Ga6PN5 in P31m, +0.5% biaxial strain in the (0001) plane by PBE+D2 => calculated lowest direct bandgap 1.359 eV
Ge3SO6 in Cmcm, at 1 GPa by PBE0@PBE => calculated lowest direct bandgap 4.709 eV